Computed values

With r2SCAN, we obtain for the In$_2$Sc$_6$O (111) surface (No. 225) (slab thickness = 15.4 Å) a DOS within ~0.2 eV of E$_F$ of 1.208 states/eV per atom.

With r2SCAN, we obtain for Nb$_2$LaKO$_6$ (No. 121) a DOS within ~0.2 eV of E$_F$ of 0.281 states/eV per atom.

Calculations on the (110) surface of Ta2AuAl (P4mm) (4.0 Å film) with r2SCAN+SOC yield a DOS within ~0.2 eV of E$_F$ of 0.858 states/eV per atom.

With WC, we obtain for the MnSbTe (001) surface (No. 14) (slab thickness = 5.9 Å) a DOS within ~0.2 eV of E$_F$ of 0.469 states/eV per atom, an electron spin polarization in an energy window around E$_F$ of 8.24 % and a maximum site-projected spin moment of 2.893 Bohr magnetons.